Simulation summary

Crystal; Case; Functional; Adhesion energy per unit area on SrTiO₃(001) from r2SCAN DFT [J/m^2]
rock-salt zirconium carbide; partner: SrTiO3(001); r2SCAN; 1.03